Calculated properties

* chalcopyrite AgAlS2 in I-42d, +2% biaxial strain in the (100) plane, other dimensions held: BEEF-vdW strain energy 6.367 meV/atom, mean in-plane normal stress in the tension-positive convention 2.307 GPa
* Zr8V in I4/mmm, #139, under biaxial strain of +3% in the (001) plane: PET-OMat-S (machine-learned potential) strain energy 10.92 meV/atom, mean in-plane normal stress in the tension-positive convention 2.944 GPa
* Bi4Se3Te3 in R3m, #160, +2.4% uniaxial deformation along [11-20], cell otherwise fixed: r²SCAN+D3(BJ) strain energy 4.228 meV/atom, σ_uniaxial (tensile > 0) 1.767 GPa
* B6PBi3Sb2 in P3m1, #156, +2.4% uniaxial deformation along [1-100], cell otherwise fixed: vdW-DF2 strain energy 5.022 meV/atom, σ_uniaxial (tensile > 0) 3.357 GPa
* Sn2Ge3Se2Te3 in Imm2, +1.5% uniaxial strain along [001]: GGA-PBEsol strain energy 0.740 meV/atom, σ_uniaxial (tensile > 0) 0.593 GPa
* Pt3SSe5 in P31m, #157, uniaxially strained by +1.5% along [11-20]: vdW-DF3-opt1 strain energy 1.602 meV/atom, σ_uniaxial (tensile > 0) 1.915 GPa
* MgBi2O6 in P42/mnm, -1% biaxial strain in the (001) plane: MACE-MPA-0 (machine-learned potential) strain energy 1.548 meV/atom, mean in-plane normal stress in the tension-positive convention -1.875 GPa
* Zn3CdHgSeTe4 in Pm, +3% uniaxial strain along [010], other dimensions held: SevenNet-l3i5 (machine-learned potential) strain energy 5.334 meV/atom, σ_uniaxial (tensile > 0) 1.795 GPa
* CdHg3Te4 in Pmn2_1, #31, (001) in-plane biaxial strain of -2.25%, no out-of-plane cell relaxation: PET-OMAD-S (machine-learned potential) strain energy 10.61 meV/atom, mean in-plane normal stress in the tension-positive convention -2.308 GPa
* Hf5Cd4Al in P4/mmm, #123, under biaxial strain of +1.5% in the (001) plane: HSE (remark: doubtful) strain energy 1.920 meV/atom
* tetragonal zircon BiVO4, uniaxially strained by +1.5% along [001]: GGA-PBEsol strain energy 2.056 meV/atom, σ_uniaxial (tensile > 0) 3.113 GPa
* MnFe2Co4Pt2 in P3m1, #156, under biaxial strain of +2% in the (0001) plane: MACE-MPA-0 (machine-learned potential) strain energy 9.785 meV/atom, mean in-plane normal stress in the tension-positive convention 5.877 GPa
* W4S4Te3Se in Cm, -2.4% uniaxial strain along [010], other dimensions held: rev-vdW-DF2 strain energy 8.062 meV/atom, σ_uniaxial (tensile > 0) -5.155 GPa
* hexagonal Co3N, under biaxial strain of -0.5% in the (11-20) plane: r²SCAN (remark: doubtful) strain energy 0.553 meV/atom, mean in-plane normal stress in the tension-positive convention -1.860 GPa
* Zn4Hg3Se3Te4 in R3m, #160, under biaxial strain of +2% in the (0001) plane: Stillinger-Weber (force field) strain energy 5.316 meV/atom, mean in-plane normal stress in the tension-positive convention 1.524 GPa
* NbAs in I41md, +2.25% shear strain between [100] and [001]: mBEEF strain energy 1.869 meV/atom, shear stress 1.811 GPa
* In2Si2O7 in P2_1/m, #11, uniaxially strained by +0.75% along [100]: GGA-PBEsol strain energy 0.234 meV/atom, σ_uniaxial (tensile > 0) 1.004 GPa
* Rb2CaSe2O8 in R-3m, #166, under biaxial strain of -2.25% in the (0001) plane: GGA-PBEsol strain energy 5.254 meV/atom, mean in-plane normal stress in the tension-positive convention -2.253 GPa
* WAlO4 in C2/m, #12, under biaxial strain of +2% in the (100) plane: GGA-PBEsol strain energy 9.464 meV/atom, mean in-plane normal stress in the tension-positive convention 7.814 GPa
* AlGa4NP4 in R3m, #160, under biaxial strain of -1.5% in the (0001) plane: PET-OMat-S (machine-learned potential) strain energy 5.104 meV/atom, mean in-plane normal stress in the tension-positive convention -2.985 GPa
* ZrO2 in Pca21, +3% biaxial strain in the (010) plane: r²SCAN (remark: doubtful: two programs disagree under PBEsol) strain energy 20.89 meV/atom
* Zn5S3Se2 in R3m, #160, uniaxially strained by -0.75% along [0001]: Stillinger-Weber (force field) strain energy 0.344 meV/atom, σ_uniaxial (tensile > 0) -0.707 GPa
* Sn2Sb2Te3S2 in Cm, #8, under biaxial strain of -4.5% in the (100) plane: LDA strain energy 45.05 meV/atom, mean in-plane normal stress in the tension-positive convention -5.470 GPa
* Pt6AgAu in P4/mmm, #123, under biaxial strain of -1.5% in the (001) plane: PET-OMat-S (machine-learned potential) strain energy 3.543 meV/atom, mean in-plane normal stress in the tension-positive convention -2.461 GPa